Simulation summary

tetragonal InLiO₂, +2% uniaxial deformation along [001]
functional: DFT-PBE
remark: without LO-TO splitting
top optical phonon: 537 cm-1

IrRu₄W (space group Amm2, #38), -1.2% uniaxial deformation along [100]
functional: revTPSS
volume: 13.7 Å³/atom

GeBiSb3Se7 (space group P3m1)
functional: PET-OMAD-S (machine-learned potential)
remark: doubtful: it includes the strain energy of another functional's geometry
energy of formation: -0.25 eV/atom

ZrGeO₄ (space group P2₁/c, #14)
functional: MACE-MPA-0 (machine-learned potential)
energy of formation: -2.56 eV/atom